Calculated properties

Q: What does r2SCAN give for In6IrMg2Sc2 (space group P4/mmm)?
A: The unscreened free-carrier plasma energy ħω_p is 4.10 eV, the minimum Drude plasma frequency over polarization directions is 2.88 eV, the lowest plasmon excitation energy is 12.71 eV, the plasmonic quality factor −ε_1/ε_2 at 633 nm is 0.20, the percentage of solar radiation absorbed by an opaque slab is 40 % and the daylight transmittance of a 10 nm film is 25 %.

Q: What does r²SCAN+U give for Mn2Cu2O7 (space group Fdd2)?
A: The closest Mn–O contact distance is 1.64 Å and the closest Cu–O contact distance is 1.91 Å.

Task: estimate the r2SCAN result for MnLa2C2 (space group C2/m).
Answer: incompressibility 78 GPa

Q: What does r2SCAN give for Sr2CaRh2 (space group Immm)?
A: The color coordinate L* is 72, the CIELAB a* is 0.00, the b* is 0.00 and the CIELAB chroma is 0.00.